compound  space group  method  Vzz(As) [×10²¹ V/m²]  electric field gradient asymmetry η at the arsenic nucleus  modulus of the arsenic nuclear quadrupole coupling e²Qq/h [MHz]  position of the highest-frequency peak in the arsenic NQR spectrum [MHz]  Vzz(Te) [×10²¹ V/m²]  electric field gradient asymmetry η at the tellurium nucleus
monoclinic La₄AsTeSe₂  P2/m, #10  r2SCAN+rVV10  -0.71  0.87  5.35  3.00  1.50  0.73